{"formula": "gaseous Mo(cod)(CO)", "case": "name: carbonyl(1,5-cyclooctadiene)molybdenum", "xc": "ωB97M-V//ωB97X-D3(BJ)", "ΔE_elec(triplet − singlet) [eV]": 0.17}
{"formula": "gaseous RuI(CO)", "case": "name: carbonyliodoruthenium", "xc": "PBE0-D3(BJ)//ωB97X-D3(BJ)", "remark": "not checked against measurements; probably a little low, as the bonds to iodine come out too short", "anion vertical electron detachment energy (VEDE) [eV]": 2.76}
{"formula": "reaction cyclo[CH2CH2CH2CH2CHCH]* → cyclo[CH2CH2CH2CHCHCH]* + H* on Si-terminated TiSi(210) (axes b < c < a)", "xc": "harmonic transition-state theory on RPBE//rev-vdW-DF2", "log₁₀ of the forward rate constant kf (s⁻¹) at 200 °C": 1.5, "log₁₀ of the forward rate constant kf (s⁻¹) at 300 °C": 3.3, "log₁₀ of the forward rate constant kf (s⁻¹) at 400 °C": 4.6, "log10 of the site-normalized backward rate constant in s⁻¹ at unit coverages, 300 °C": 9.2, "log10 of the reactive sticking coefficient at 300 °C": -14.2}
{"formula": "a-InZnO (In:Zn = 1:2)", "case": "48 Zn atoms, defect-free, quenched sample 2", "xc": "HSE06 on r2SCAN geometries", "remark": "such values missed their lab check; a learned potential made the glass", "mean abs(C_Q) of Zn-67 over all sites [MHz]": 22.6, "⁶⁷Zn QCC C_Q (mean magnitude over the 39 atoms with oxygen coordination number 4) [MHz]": 22.8, "⁶⁷Zn QCC C_Q (mean magnitude over the 7 atoms with oxygen coordination number 5) [MHz]": 13.7}